DFT results

Sn2PbSe2Te in No. 156 by HSE06 hybrid DFT (remark: doubtful: the cell may not be fully relaxed) -> computed band gap 0.25 eV
Ba2TlKBr6 in No. 146 by sX-LDA -> computed band gap 4.74 eV